First-principles data

Q: What does r2SCAN give for Cu₄Y₈SrBa₃O₂₀ (Pm)?
A: The ΔE_f is -3.0 eV atom⁻¹.

Q: What does r2SCAN+U give for Nb₃MnO₈ (Cm)?
A: The ΔE_f is -2.8 eV atom⁻¹.

Q: What does r2SCAN give for Ga₂Pd₂CaSr (P3̄m1)?
A: The ΔE_f is -0.7 eV atom⁻¹.

Task: estimate the r2SCAN result for TiMnNiGa (F-43m).
Answer: ΔE_f -0.3 eV atom⁻¹

Task: estimate the r2SCAN result for CuTlF₄ (I4/mcm).
Answer: ΔE_f -1.9 eV atom⁻¹

Task: estimate the r2SCAN result for Sc₄MgSe₅ (I4/m).
Answer: ΔE_f -1.7 eV atom⁻¹

Q: What does r2SCAN+rVV10 give for Cs2RbKBr4 (P2/m)?
A: The ΔE_f is -2.0 eV atom⁻¹.

Q: What does r2SCAN+rVV10 give for Tl3BiPu3Se8 (R-3m)?
A: The ΔE_f is -1.2 eV atom⁻¹.